Formula	Symmetry	System	Functional	Remark	Result
Gd2O3	-	(0001)-oriented film, thickness: approx. 12 Å	LDA (VWN)	-	maximum site-projected spin moment 6.876 μB
LaScNi2Sn2(10-10) surface	P-3m1	slab thickness = 7.6 Å	HSE03	doubtful: it includes the strain energy of another functional's geometry	γ_surf 1.6 J m⁻²
BaCu2Sb2Se6	P-1	neutral Cu vacancy, 33-atom cell, from the pure elements	PET-OMat-S+D3(BJ) (machine-learned potential)	-	defect formation enthalpy ΔHf -0.2 eV
Ga3Al2P4Sb	Cm	-	DFT-LDA	-	electron effective mass 0.36 m₀
SrNiTeO6(11-20) surface	P312	slab thickness = 10.0 Å	HISS	doubtful: the cells may be in different spin or electronic states, so their differences needn't come from the stated change	VBM depth below vacuum 8.2 eV
RbHoS2	R-3m	-	TM	not the ground state	maximum site-projected spin moment 3.885 μB
PtPd2Te3Se3	-	Pd_Te^{0} in a sheet, 36-site supercell, all Δμ = 0 relative to the elemental phases	hybrid DFT (HSE06)	-	defect formation enthalpy ΔHf 1.1 eV
MgHf2S4(0 0 1) surface	C2/m	slab thickness = 16.4 Å	r²SCAN+rVV10	-	calculated electronic band gap 0.0 eV